DFT results

O<sub>8</sub>PbSiSn<sub>2</sub> (space group Cmmm) by PET-MAD-S 1.6+D3(BJ) (machine-learned potential) => lowest optical phonon at the zone centre (negative if imaginary) 103.0 cm⁻¹, mean lattice thermal conductivity at 300 K 14.81 W/(m K), mean lattice thermal conductivity at 300 K with a single isotope of each element 15.05 W/(m K)
AgClSSr (space group P4/nmm) by r2SCAN => lowest optical phonon at the zone centre (negative if imaginary) 40.99 cm⁻¹, mean electronic relative permittivity 5.078, long-wavelength refractive index (mean over directions) 2.253
BaGa<sub>2</sub>GeIn (space group Imm2) by PBEsol => lowest optical phonon at the zone centre (negative if imaginary) 61.87 cm⁻¹, electron-phonon coupling constant λ 0.413, electrons' mean free path at 300 K 8.666 nm
GaIn<sub>2</sub>N<sub>4</sub>Y (space group P3m1) by r2SCAN => lowest optical phonon at the zone centre (negative if imaginary) 58.46 cm⁻¹, mean lattice thermal conductivity at 300 K 28.75 W/(m K), lattice thermal conductivity across the c axis at 300 K 34.55 W/(m K), lattice thermal conductivity along the c axis at 300 K 17.16 W/(m K), mean lattice thermal conductivity at 300 K with a single isotope of each element 29.06 W/(m K)